Calculated properties

Crystal & Space group & Functional & Remark & E_f [eV/atom] \\
\hline
titanium orthosilicate & Pmc21 & WC & doubtful: it includes the strain energy of another functional's geometry & -2.87 \\